## CuNbTe2 (space group P21/m, no. 11)
r2SCAN+rVV10 results
bulk modulus: 76 GPa

## AsPO5 (space group P212121)
HSE06, on the structure from r2SCAN, of the electrons alone, at long wavelengths results
HSE06-calculated refractive-index anisotropy Δn: 0.049
index of refraction calculated with HSE06: 1.720

## Ti2VIn (space group Cmcm, no. 63)
r²SCAN results
remark: the magnetic order is undecided
maximum local magnetic moment: 1.98 μ_B
magnetization: 0.31 T
abs((N_↑ − N_↓)/(N_↑ + N_↓)) at EF: 48 %
energy advantage of parallel spin alignment over the best alternative arrangement: -1 meV per magnetic atom

## PbTi2O6 (space group Pbcn, no. 60)
r2SCAN with independent particles and HSE06's gap, at 589 nm results
birefringence Δn at 589 nm for a photon energy below the direct gap: 0.129
real part of the refractive index at 589 nm (provided the direct gap exceeds the photon energy): 2.50

## Fe2Ga3 (0001) (space group P-3m1, no. 164)
r²SCAN results
work function Φ: 4.5 eV

## SiNCl (space group Pca21)
r2SCAN, of the electrons alone, at long wavelengths results
double refraction: 0.021
refractive index n: 1.712

## ordered Mg0.5Cd0.5Te (112) (space group P-4m2, no. 115)
r²SCAN results
valence band maximum below the vacuum level: 5.8 eV

## Sn2Te5 (space group C2/m)
r2SCAN+rVV10 results
Λ50 at room temperature (phonon BTE, r2SCAN): 10.1 nm
four-phonon scattering rate of heat-carrying phonons normalized to their total rate at room temperature (Boltzmann equation, r2SCAN functional): 14.8 %